Simulation summary

monoclinic In2Al2NPAs2 (space group C2, monoclinic)
functional: HSE
remark: doubtful: it includes the strain energy of another functional's geometry
ΔE vs. Pmm2 order: -41.46 meV atom⁻¹

monoclinic ZnHgMg2SeTe3 (space group Pm, monoclinic)
functional: r²SCAN
ΔE vs. Pmm2 order: -21.87 meV atom⁻¹

monoclinic ordered InAs0.25Sb0.75 (space group Pc, monoclinic)
functional: HSE
remark: doubtful: it includes the strain energy of another functional's geometry
ΔE vs. Pmm2 order: -0.315 meV atom⁻¹